Computed values

We ran r2SCAN on YPd$_{9}$Bi$_{2}$ (P4/mmm) and found that its g(E$_{F}$) is 0.38 per eV per atom.

We ran r2SCAN on LaY$_{9}$Sc$_{2}$ (P4/mmm) and found that its g(E$_{F}$) is 1.18 per eV per atom.

We ran r2SCAN on Sc$_{2}$AuAl (P4/mmm) and found that its g(E$_{F}$) is 0.52 per eV per atom.

We ran r2SCAN on Er$_{2}$Al$_{3}$Ge$_{4}$ (Cmce) and found that its g(E$_{F}$) is 0.23 per eV per atom.

When Mg$_{3}$Hf$_{2}$In$_{3}$ (Pmmm) is calculated with r2SCAN, the g(E$_{F}$) is 0.35 per eV per atom.

When SrMg2Ni9 (R-3m) is calculated with r2SCAN, the g(E$_{F}$) is 0.78 per eV per atom.

We ran r2SCAN+U on GaCrSnO6 (P42nm) and found that its g(E$_{F}$) is 0.028 per eV per atom.

We ran r2SCAN+rVV10 on Dy$_{4}$Sb$_{3}$ (I-43d) and found that its g(E$_{F}$) is 0.91 per eV per atom.

We ran r2SCAN+rVV10 on Ta$_{2}$CSb$_{2}$ (R-3m) and found that its g(E$_{F}$) is 0.42 per eV per atom.

We ran r2SCAN on SrNiPdAs$_{2}$ (P4/nmm) and found that its g(E$_{F}$) is 0.56 per eV per atom.

We ran r2SCAN on YZrNi2P2 (P63/mmc) and found that its g(E$_{F}$) is 0.28 per eV per atom.

We ran r2SCAN on ScPd8In2 (C2/m) and found that its g(E$_{F}$) is 0.43 per eV per atom.

When Nb2FeIn (P4/mmm) is calculated with r2SCAN, the g(E$_{F}$) is 0.45 per eV per atom.

We ran r2SCAN+rVV10 on Tl$_{3}$Sc$_{2}$VSe$_{6}$ (C2/m) and found that its g(E$_{F}$) is 0.10 per eV per atom.

When NbIn (P2$_{1}$/m) is calculated with r2SCAN, the g(E$_{F}$) is 0.34 per eV per atom.

When WNi9Al2 (P4/mmm) is calculated with r2SCAN, the g(E$_{F}$) is 0.24 per eV per atom.